* an O dangling bond (backed by two Al) near the interface of amorphous Al2O3 on monolayer MoS2, 1.7 Å into the amorphous Al2O3 from interface 1: HSE06+D3(BJ) (remark: one site in one model; the glass itself may hold the carrier; this method missed its lab check) vertical level above valence band of monolayer MoS2 (charge 0 to -1) 1.87 eV, Franck-Condon relaxation energy in charge state -1 after the vertical transition from 0 1.73 eV, total mass-weighted displacement, 0/-1 6.4 amu^½ Å
* Hf2=O• dangling bond near the a-HfO2/1L MoS2 interface, 1.2 Å from interface 1 on the amorphous HfO2 side: HSE06+D3(BJ) (remark: one site in one model; this method missed its lab check) vertical level above valence band of monolayer MoS2 (charge 0 to -1) 1.77 eV, Franck-Condon relaxation energy in charge state -1 after the vertical transition from 0 1.34 eV, total mass-weighted displacement, 0/-1 7.0 amu^½ Å